- Cu5AuZn4 (space group #123): DFT (r2SCAN) Cu 3d partial density of states at the Fermi level per eV per Cu atom 0.074, Au 5d partial density of states at the Fermi level per eV per Au atom 0.081, Zn 3d partial density of states at the Fermi level per eV per Zn atom 0.007
- Y2IrGeSi (space group #12): DFT (r2SCAN) Y 4d partial density of states at the Fermi level per eV per Y atom 0.53, Ir 5d partial density of states at the Fermi level per eV per Ir atom 0.40, Ge 4s partial density of states at the Fermi level per eV per Ge atom 0.014, Ge 4p partial density of states at the Fermi level per eV per Ge atom 0.18, Si 3p partial density of states at the Fermi level per eV per Si atom 0.21
- Rh4BeSi2 (space group P4/mmm): DFT (r2SCAN) Rh 4d partial density of states at the Fermi level per eV per Rh atom 0.33, Si 3p partial density of states at the Fermi level per eV per Si atom 0.16
- LaCu4GeP2 (space group #129): DFT (r2SCAN) La 5d partial density of states at the Fermi level per eV per La atom 0.28, La 4f partial density of states at the Fermi level per eV per La atom 0.14, Cu 3d partial density of states at the Fermi level per eV per Cu atom 0.11, Ge 4s partial density of states at the Fermi level per eV per Ge atom 0.032, Ge 4p partial density of states at the Fermi level per eV per Ge atom 0.58, P 3p partial density of states at the Fermi level per eV per P atom 0.18
- VFe3As4 (space group Pm): DFT (r2SCAN) V 3d partial density of states at the Fermi level per eV per V atom 0.18, Fe 3d partial density of states at the Fermi level per eV per Fe atom 0.25, As 4s partial density of states at the Fermi level per eV per As atom 0.006, As 4p partial density of states at the Fermi level per eV per As atom 0.039
- CaGaAl (space group #12): DFT (r2SCAN) Ca 3d partial density of states at the Fermi level per eV per Ca atom 0.27, Ga 4s partial density of states at the Fermi level per eV per Ga atom 0.068, Ga 4p partial density of states at the Fermi level per eV per Ga atom 0.20, Al 3p partial density of states at the Fermi level per eV per Al atom 0.19
- LaCu3Au2 (space group #191): DFT (r2SCAN) La 5d partial density of states at the Fermi level per eV per La atom 0.96, La 4f partial density of states at the Fermi level per eV per La atom 0.099, Cu 3d partial density of states at the Fermi level per eV per Cu atom 0.15, Au 5d partial density of states at the Fermi level per eV per Au atom 0.081
- SrScPd2 (space group #123): DFT (r2SCAN) Sr 4d partial density of states at the Fermi level per eV per Sr atom 0.58, Sc 3d partial density of states at the Fermi level per eV per Sc atom 0.86, Pd 4d partial density of states at the Fermi level per eV per Pd atom 0.12
- V5Zn2Ga2 (space group #12): DFT (r2SCAN) V 3d partial density of states at the Fermi level per eV per V atom 0.93, Zn 3d partial density of states at the Fermi level per eV per Zn atom 0.016, Ga 4s partial density of states at the Fermi level per eV per Ga atom 0.019, Ga 4p partial density of states at the Fermi level per eV per Ga atom 0.15
- Ta6Mo5Au (space group #71): DFT (r2SCAN) Ta 5d partial density of states at the Fermi level per eV per Ta atom 0.36, Mo 4d partial density of states at the Fermi level per eV per Mo atom 0.51, Au 5d partial density of states at the Fermi level per eV per Au atom 0.19
- Sr2Mg3In4 (space group #64): DFT (r2SCAN) Sr 4d partial density of states at the Fermi level per eV per Sr atom 0.69, In 5s partial density of states at the Fermi level per eV per In atom 0.088, In 5p partial density of states at the Fermi level per eV per In atom 0.57
- Zr2Ta (space group Cm): DFT (r2SCAN) Zr 4d partial density of states at the Fermi level per eV per Zr atom 1.13, Ta 5d partial density of states at the Fermi level per eV per Ta atom 1.03